r2SCAN predicts that an O atom (of a hydroxyl; neighbours Ga at 1.94 Å (which has 4 O), Zn at 2.07 Å (4 O), Zn at 2.44 Å (5 O); H at 0.990 Å; 0.99 Å from the defect) at interstitial H (charge -1; as a hydroxyl; nearest metals Ga at 2.4 Å, Ga at 2.5 Å, Zn at 2.5 Å, Zn at 3.2 Å and In at 3.4 Å) in a-InGaZnO$_4$ at a low density of 4.75 g/cm³ (remark: such values missed their lab check; a learned potential made the glass; metals trap two of the electrons, and in HSE06 such forms are almost never as stable as charge +1; includes a lasting rearrangement of the glass) has an oxygen-17 quadrupolar coupling C_Q of -4.48 MHz and a η$_Q$ of 0.84.